Calculated properties

Q: What does r2SCAN meta-GGA give for Na2ZnBr4 [Cmmm] (under biaxial strain of +2% in the (001) plane)?
A: The mean electron mass is 0.41 m_e.

Q: What does r2SCAN+rVV10+SOC give for thortveitite-type lutetium disilicate?
A: The mean electron mass is 0.48 m_e.

Q: What does r2SCAN meta-GGA give for a 2D form of cadmium dichloride?
A: The mean electron mass is 0.47 m_e.

Q: What does HSE06 hybrid DFT give for In4GeP2Te [I-42m]?
A: The mean electron mass is 0.05 m_e.

Task: estimate the HSE06 hybrid DFT result for Cd3Be5S4Se4 [P3m1] (P = 8 GPa).
Answer: mean electron mass 0.35 m_e

Task: estimate the DFT (PBEsol) result for PbMg2Se2Te [Immm] (+2.25% uniaxial strain along [001]).
Answer: mean electron mass 0.31 m_e

Task: estimate the HSE06 hybrid DFT result for LiAcFeH6 [P3m1] ([0001] axis strained uniaxially by -1.5%).
Answer: mean electron mass 0.98 m_e

Task: estimate the HSE06 hybrid DFT result for CsNaBr2 [P4/nmm] (+1.5% biaxial strain in the (001) plane, other dimensions held).
Answer: mean electron mass 0.38 m_e

Q: What does N12 give for Pb3Mg2S5 [C2/m] (in the Pb3Cd2S5 lattice)?
A: The mean electron mass is 0.27 m_e.

Task: estimate the SCAN result for C8H6I4 [P-1] (P = 6 GPa).
Answer: mean electron mass 1.51 m_e

Task: estimate the r2SCAN+rVV10 result for Pb3CdSSe3 [Imm2] (+2% uniaxial strain along [100], other dimensions held) (remark: doubtful).
Answer: mean electron mass 0.19 m_e

Task: estimate the HSE06 hybrid DFT result for Pb2SnSiP4 [I-4].
Answer: mean electron mass 0.29 m_e

Task: estimate the r2SCAN+D3(BJ) result for C16H16N2S4 [P-1] (remark: doubtful).
Answer: mean electron mass 4.13 m_e

Task: estimate the DFT (PBEsol) result for Sr2BiPO6 [Cmc21] (in the Ca2BiPO6 lattice).
Answer: mean electron mass 0.93 m_e

Task: estimate the r2SCAN+rVV10 result for C4H4AlI3N2 [P-1] (remark: doubtful).
Answer: mean electron mass 4.54 m_e

Q: What does HISS give for Lu2TaN3O [Immm]?
A: The mean electron mass is 0.27 m_e.

Q: What does HSE06+D3 give for γ-glycine (C2H5NO2) (remark: doubtful)?
A: The mean electron mass is 2.15 m_e.

Q: What does DFT (PBEsol) give for MgCu2SiSSe3 [Cm] (under biaxial strain of -0.8% in the (001) plane)?
A: The mean electron mass is 0.14 m_e.

Task: estimate the r2SCAN+D3(BJ) result for ZnGa2S4 [P-3m1] (on the lattice of ZnIn2S4).
Answer: mean electron mass 0.23 m_e

Q: What does DFT (PBEsol) give for Zn3STe2 [P1]?
A: The mean electron mass is 0.09 m_e.

Task: estimate the r2SCAN meta-GGA result for Na2SiMoN4 [I-4] (under biaxial strain of +4.5% in the (001) plane).
Answer: mean electron mass 1.06 m_e

Q: What does DFT (PBEsol) give for Mg4HgSe5 [R-3m] (remark: doubtful: the gap is so narrow that the bands may be inverted)?
A: The mean electron mass is 0.28 m_e.

Task: estimate the LMBJ result for Li2HgSnSSe3 [Cm].
Answer: mean electron mass 0.24 m_e

Q: What does TASK give for Tl2PdF3Cl [Amm2]?
A: The mean electron mass is 2.02 m_e.

Task: estimate the r2SCAN meta-GGA result for coesite (SiO2) [C2/c] (-1% biaxial strain in the (100) plane).
Answer: mean electron mass 0.47 m_e
Measurements on SiO2 (amorphous) find an electron mass of 0.5 m_e (film, tunnelling effective mass, thermally grown thin oxide, Fowler-Nordheim tunnelling).

Task: estimate the LAK result for Ba3Hf2S7 [I4/mmm].
Answer: mean electron mass 0.30 m_e

Q: What does r2SCAN meta-GGA give for Na2CdSiS4 [I-42m]?
A: The mean electron mass is 0.28 m_e.

Task: estimate the r2SCAN meta-GGA result for B4SbAsP2 [Pm] (+1.5% shear deformation between [010] and [001]).
Answer: mean electron mass 0.31 m_e

Task: estimate the r2SCAN meta-GGA result for alpha-nickel(II) molybdate (under biaxial strain of +0.8% in the (001) plane) (remark: doubtful).
Answer: mean electron mass 1.89 m_e

Task: estimate the HSE06 hybrid DFT result for LiMgBN2 [I-4m2].
Answer: mean electron mass 0.48 m_e

Task: estimate the GLLB-SC result for AlSiO3 [P-31m] (under biaxial strain of +0.5% in the (0001) plane).
Answer: mean electron mass 2.37 m_e

Task: estimate the DFT (PBEsol) result for K2PdSe2 [Cmc21].
Answer: mean electron mass 0.60 m_e